Formula  System  Theory  Remark  Energy of the broken-symmetry singlet relative to the triplet [kJ/mol]
gaseous MoCl4(NCMe)2  NCMe: acetonitrile  PBE0-D3(BJ)  -  30.2
gaseous [WI5]2  -  ωB97M(2)//PBE0-D3(BJ)  a ground state's spin is unsure  0.4